Relaxed structures from a DFT study of cyclo[C(CCH2)CHCHCHCH] adsorbed on Co/Si-terminated CoSi2(110)

They can include metastable forms and reference structures, such as a clean host or a free molecule. Learned potentials proposed many of the starting structures, and made any amorphous part.

A slab (C7Co30H6Si60), relaxed in rev-vdW-DF2 with the first 54 atoms held:
103
Lattice="11.3475 0 0 -3.7825 10.6985 0 0 0 25" pbc="T T F"
Co 0 0 6
Si 6.935 0.446 6
Si 9.456 1.337 6
Co 5.043 1.783 6
Si 0.63 2.229 6
Si 3.152 3.12 6
Co -1.261 3.566 6
Si 5.674 4.012 6
Si 8.195 4.904 6
Co 3.783 5.349 6
Si -0.63 5.795 6
Si 1.891 6.687 6
Co -2.522 7.132 6
Si 4.413 7.578 6
Si 6.935 8.47 6
Co 2.522 8.915 6
Si -1.891 9.361 6
Si 0.63 10.253 6
Si 1.261 0.446 7.891
Co 8.195 0.892 7.891
Si 3.783 1.337 7.891
Si 6.304 2.229 7.891
Co 1.891 2.675 7.891
Si 8.826 3.12 7.891
Si 0 4.012 7.891
Co 6.935 4.458 7.891
Si 2.522 4.904 7.891
Si 5.043 5.795 7.891
Co 0.63 6.241 7.891
Si 7.565 6.687 7.891
Si -1.261 7.578 7.891
Co 5.674 8.024 7.891
Si 1.261 8.47 7.891
Si 3.782 9.361 7.891
Co -0.63 9.807 7.891
Si 6.304 10.253 7.891
Co 0 0 9.783
Si 6.935 0.446 9.783
Si 9.456 1.337 9.783
Co 5.043 1.783 9.783
Si 0.63 2.229 9.783
Si 3.152 3.12 9.783
Co -1.261 3.566 9.783
Si 5.674 4.012 9.783
Si 8.195 4.904 9.783
Co 3.783 5.349 9.783
Si -0.63 5.795 9.783
Si 1.891 6.687 9.783
Co -2.522 7.132 9.783
Si 4.413 7.578 9.783
Si 6.935 8.47 9.783
Co 2.522 8.915 9.783
Si -1.891 9.361 9.783
Si 0.63 10.253 9.783
Co 8.144 0.886 11.606
Co 1.921 2.694 11.593
Si 0.019 3.958 11.645
Co 6.986 4.486 11.631
Co 5.709 8.018 11.621
Si 6.237 10.261 11.64
Si 1.229 0.518 11.662
Si 3.787 1.343 11.699
Si 6.291 2.258 11.683
Si 8.817 3.093 11.676
Si 2.569 4.886 11.677
Si 5.084 5.787 11.656
Si 7.612 6.71 11.75
Si -1.258 7.589 11.688
Si 1.272 8.476 11.743
Si 3.773 9.335 11.696
Co 0.637 6.23 11.759
Co -0.679 9.808 11.769
Si -0.745 5.596 13.384
Co 11.104 0.281 13.472
Co 5.052 1.843 13.533
Co 10.114 3.365 13.538
Co 3.891 5.291 13.523
Si 4.503 7.516 13.512
Si -2.218 9.544 13.475
Si 6.878 0.421 13.566
Si 0.807 2.328 13.566
Si 3.133 3.104 13.559
Si 5.824 4.035 13.583
Si 8.206 4.833 13.62
Si 2.004 6.538 13.613
Si 6.835 8.584 13.585
Co 2.615 8.89 13.611
Si 0.646 10.287 13.59
Si 9.079 1.301 13.712
Co -2.432 7.173 13.67
C 1.607 7.701 15.04
C 0.251 8.128 15.263
C -1.673 9.525 15.33
C -0.148 9.552 15.288
C -0.889 7.285 15.411
C -2.08 8.085 15.534
C 2.683 8.444 15.625
H -0.794 6.275 15.817
H 3.598 7.915 15.902
H -2.161 10.278 15.957
H 0.314 10.139 16.099
H 8.426 7.802 16.169
H 2.439 9.265 16.308

A slab (C7Co30H6Si60), relaxed in rev-vdW-DF2 with the first 54 atoms held:
103
Lattice="11.3475 0 0 -3.7825 10.6985 0 0 0 25" pbc="T T F"
Co 0 0 6
Si 6.935 0.446 6
Si 9.456 1.337 6
Co 5.043 1.783 6
Si 0.63 2.229 6
Si 3.152 3.12 6
Co -1.261 3.566 6
Si 5.674 4.012 6
Si 8.195 4.904 6
Co 3.783 5.349 6
Si -0.63 5.795 6
Si 1.891 6.687 6
Co -2.522 7.132 6
Si 4.413 7.578 6
Si 6.935 8.47 6
Co 2.522 8.915 6
Si -1.891 9.361 6
Si 0.63 10.253 6
Si 1.261 0.446 7.891
Co 8.195 0.892 7.891
Si 3.783 1.337 7.891
Si 6.304 2.229 7.891
Co 1.891 2.675 7.891
Si 8.826 3.12 7.891
Si 0 4.012 7.891
Co 6.935 4.458 7.891
Si 2.522 4.904 7.891
Si 5.043 5.795 7.891
Co 0.63 6.241 7.891
Si 7.565 6.687 7.891
Si -1.261 7.578 7.891
Co 5.674 8.024 7.891
Si 1.261 8.47 7.891
Si 3.782 9.361 7.891
Co -0.63 9.807 7.891
Si 6.304 10.253 7.891
Co 0 0 9.783
Si 6.935 0.446 9.783
Si 9.456 1.337 9.783
Co 5.043 1.783 9.783
Si 0.63 2.229 9.783
Si 3.152 3.12 9.783
Co -1.261 3.566 9.783
Si 5.674 4.012 9.783
Si 8.195 4.904 9.783
Co 3.783 5.349 9.783
Si -0.63 5.795 9.783
Si 1.891 6.687 9.783
Co -2.522 7.132 9.783
Si 4.413 7.578 9.783
Si 6.935 8.47 9.783
Co 2.522 8.915 9.783
Si -1.891 9.361 9.783
Si 0.63 10.253 9.783
Si 3.771 1.321 11.643
Co 1.918 2.705 11.596
Co 0.612 6.249 11.606
Co -0.631 9.804 11.603
Si 1.276 0.475 11.664
Co 8.193 0.868 11.655
Si 6.305 2.195 11.669
Si 8.824 3.1 11.678
Si 0.022 4.019 11.656
Si 2.531 4.945 11.737
Si 5.013 5.76 11.732
Si -1.277 7.588 11.725
Co 5.7 8.002 11.719
Si 1.256 8.462 11.686
Si 3.765 9.361 11.675
Si 6.314 10.284 11.665
Co 6.906 4.446 11.802
Si 7.617 6.671 11.759
Si 4.287 7.58 13.391
Si 7.065 8.592 13.4
Co 0.04 0.064 13.53
Si 6.875 0.41 13.5
Si 9.497 1.369 13.497
Co 4.987 1.716 13.496
Si 3.104 3.072 13.512
Co -1.196 3.571 13.489
Si 0.59 10.206 13.549
Si 0.713 2.277 13.559
Si 5.558 3.884 13.577
Si 8.295 4.912 13.557
Si -0.6 5.807 13.554
Si 1.746 6.651 13.596
Co 2.484 8.876 13.564
Si -1.802 9.477 13.563
Co 3.688 5.427 13.724
Co -2.457 7.268 13.687
C 5.242 4.944 15.095
C 7.73 5.297 15.42
C 6.343 5.818 15.48
C 3.977 4.941 15.734
C 8.608 6.478 15.678
C 6.379 7.165 15.772
C 7.76 7.598 15.825
H 3.437 4.008 15.906
H 5.518 7.826 15.887
H 7.909 4.376 15.995
H -1.746 6.411 16.118
H 8.09 8.578 16.166
H 3.771 5.716 16.482

A slab (C7Co30H6Si60), relaxed in rev-vdW-DF2 with the first 54 atoms held:
103
Lattice="11.3475 0 0 -3.7825 10.6985 0 0 0 25" pbc="T T F"
Co 0 0 6
Si 6.935 0.446 6
Si 9.456 1.337 6
Co 5.043 1.783 6
Si 0.63 2.229 6
Si 3.152 3.12 6
Co -1.261 3.566 6
Si 5.674 4.012 6
Si 8.195 4.904 6
Co 3.783 5.349 6
Si -0.63 5.795 6
Si 1.891 6.687 6
Co -2.522 7.132 6
Si 4.413 7.578 6
Si 6.935 8.47 6
Co 2.522 8.915 6
Si -1.891 9.361 6
Si 0.63 10.253 6
Si 1.261 0.446 7.891
Co 8.195 0.892 7.891
Si 3.783 1.337 7.891
Si 6.304 2.229 7.891
Co 1.891 2.675 7.891
Si 8.826 3.12 7.891
Si 0 4.012 7.891
Co 6.935 4.458 7.891
Si 2.522 4.904 7.891
Si 5.043 5.795 7.891
Co 0.63 6.241 7.891
Si 7.565 6.687 7.891
Si -1.261 7.578 7.891
Co 5.674 8.024 7.891
Si 1.261 8.47 7.891
Si 3.782 9.361 7.891
Co -0.63 9.807 7.891
Si 6.304 10.253 7.891
Co 0 0 9.783
Si 6.935 0.446 9.783
Si 9.456 1.337 9.783
Co 5.043 1.783 9.783
Si 0.63 2.229 9.783
Si 3.152 3.12 9.783
Co -1.261 3.566 9.783
Si 5.674 4.012 9.783
Si 8.195 4.904 9.783
Co 3.783 5.349 9.783
Si -0.63 5.795 9.783
Si 1.891 6.687 9.783
Co -2.522 7.132 9.783
Si 4.413 7.578 9.783
Si 6.935 8.47 9.783
Co 2.522 8.915 9.783
Si -1.891 9.361 9.783
Si 0.63 10.253 9.783
Co 8.226 0.881 11.593
Co 6.931 4.452 11.611
Co 5.649 8.007 11.619
Co -0.645 9.807 11.635
Si 1.254 0.427 11.674
Si 3.811 1.314 11.685
Si 6.345 2.218 11.66
Si 8.841 3.118 11.72
Si -0.048 4.021 11.733
Si 2.527 4.91 11.686
Si 5.023 5.774 11.722
Si 7.536 6.686 11.653
Si -1.298 7.605 11.677
Si 1.251 8.493 11.662
Si 3.781 9.363 11.681
Si 6.307 10.231 11.676
Co 1.919 2.692 11.788
Co 0.594 6.233 11.762
Si 0.485 2.145 13.382
Si 1.974 6.744 13.447
Co 5.173 1.704 13.496
Si 8.106 4.932 13.525
Co 8.741 7.15 13.514
Si 6.849 8.45 13.55
Co 2.528 8.931 13.534
Si -1.929 9.359 13.514
Si 0.636 10.229 13.51
Si 7.052 0.423 13.559
Si 9.366 1.297 13.584
Si 3.365 3.028 13.594
Si 5.735 3.994 13.563
Co 3.757 5.353 13.628
Si -0.747 5.88 13.61
Si 4.441 7.621 13.561
Co 7.523 10.676 13.55
Co 10.017 3.501 13.682
C -0.316 4.77 15.059
C 2.196 5.464 15.267
C 1.085 4.486 15.37
C 3.444 4.721 15.52
C 3.062 3.281 15.616
C 1.612 3.252 15.695
C -1.357 4.047 15.698
H 2.075 6.423 15.795
H 1.039 2.342 15.887
H 9.029 4.521 15.906
H 4.245 5.13 16.14
H 3.677 2.581 16.188
H -1.086 3.273 16.425

A slab (C7Co30H6Si60), relaxed in rev-vdW-DF2 with the first 54 atoms held:
103
Lattice="11.3475 0 0 -3.7825 10.6985 0 0 0 25" pbc="T T F"
Co 0 0 6
Si 6.935 0.446 6
Si 9.456 1.337 6
Co 5.043 1.783 6
Si 0.63 2.229 6
Si 3.152 3.12 6
Co -1.261 3.566 6
Si 5.674 4.012 6
Si 8.195 4.904 6
Co 3.783 5.349 6
Si -0.63 5.795 6
Si 1.891 6.687 6
Co -2.522 7.132 6
Si 4.413 7.578 6
Si 6.935 8.47 6
Co 2.522 8.915 6
Si -1.891 9.361 6
Si 0.63 10.253 6
Si 1.261 0.446 7.891
Co 8.195 0.892 7.891
Si 3.783 1.337 7.891
Si 6.304 2.229 7.891
Co 1.891 2.675 7.891
Si 8.826 3.12 7.891
Si 0 4.012 7.891
Co 6.935 4.458 7.891
Si 2.522 4.904 7.891
Si 5.043 5.795 7.891
Co 0.63 6.241 7.891
Si 7.565 6.687 7.891
Si -1.261 7.578 7.891
Co 5.674 8.024 7.891
Si 1.261 8.47 7.891
Si 3.782 9.361 7.891
Co -0.63 9.807 7.891
Si 6.304 10.253 7.891
Co 0 0 9.783
Si 6.935 0.446 9.783
Si 9.456 1.337 9.783
Co 5.043 1.783 9.783
Si 0.63 2.229 9.783
Si 3.152 3.12 9.783
Co -1.261 3.566 9.783
Si 5.674 4.012 9.783
Si 8.195 4.904 9.783
Co 3.783 5.349 9.783
Si -0.63 5.795 9.783
Si 1.891 6.687 9.783
Co -2.522 7.132 9.783
Si 4.413 7.578 9.783
Si 6.935 8.47 9.783
Co 2.522 8.915 9.783
Si -1.891 9.361 9.783
Si 0.63 10.253 9.783
Co 8.244 0.908 11.601
Co 6.951 4.439 11.636
Si 7.5 6.672 11.644
Co 5.624 7.997 11.607
Si 3.799 9.403 11.647
Co -0.631 9.821 11.573
Si 6.289 10.202 11.645
Si 1.258 0.409 11.68
Si 3.805 1.32 11.7
Si 6.354 2.222 11.664
Co 1.888 2.656 11.748
Si 8.867 3.136 11.729
Si 0.016 4.035 11.711
Si 2.518 4.894 11.717
Si 5.034 5.76 11.701
Si -1.299 7.611 11.674
Si 1.242 8.532 11.662
Co 0.617 6.274 11.755
Co 5.235 1.579 13.52
Si 0.532 1.964 13.52
Si -0.85 5.902 13.523
Si 1.953 6.945 13.485
Co 8.589 7.303 13.499
Co 2.506 9.249 13.483
Si -1.758 9.338 13.512
Co 7.535 10.371 13.491
Si 9.522 1.267 13.571
Si 3.382 3.022 13.578
Co -1.17 3.552 13.614
Si 5.732 3.943 13.592
Si 8.162 4.95 13.582
Co 3.782 5.362 13.58
Si 4.3 7.69 13.555
Si 0.445 10.218 13.602
Si 7.283 0.586 13.706
Si 6.558 8.337 13.739
C 2.143 2.858 14.978
C 2.303 5.32 15.141
C 1.528 4.11 15.175
C 0.103 4.39 15.228
H 1.97 0.724 15.317
C 1.389 1.65 15.276
C -0.046 5.906 15.276
C 1.361 6.488 15.258
H 3.293 5.345 15.646
H -0.573 3.764 15.837
H 1.596 7.25 16.011
H 0.655 1.72 16.089
H -0.713 6.3 16.054
